Simulation summary

According to HSE06 at r2SCAN's lattice, Be on Ga's site next to Te on As's site in CuAu-I ordered InGaAs2 in P-4m2 (In and Ga in alternate (001) planes (the real alloy is mostly random), charge 0, Cs symmetry) has a mean distance from Be to 3 As neighbours (for the defect's Be, 64-site cell, one k-point) of 2.289 Å.